Computed values

| compound | space group | system | measured | functional | remark | result |
|---|---|---|---|---|---|---|
| perovskite KMgF$_3$ | #221 | neutral potassium monovacancy (V$_\text{K}$), cell size N$_{atoms}$ = 40 | - | PW91 | doubtful | net spin moment of the cell 0.000 μB; largest spin moment on one atom 0.000 μB |
| ZrGeO$_4$ | #119 | (100) surface plane, 7.6-Å-thick slab | - | PBEsol | - | surface energy 0.9 J/m2 |
| FeB-type ZrSi | - | - | formation enthalpy -37 kcal/mol (FeB type, 298 K) | PET-MAD-S 1.6 (machine-learned potential) | - | formation energy -1.0 eV/atom |
| LiBeAs | #129 | neutral lithium monovacancy (V$_\text{Li}$), 48-atom host supercell, chemical potentials taken from the elemental phases | - | optB88-vdW | doubtful: it includes the strain energy of another functional's geometry | formation energy 1.5 eV |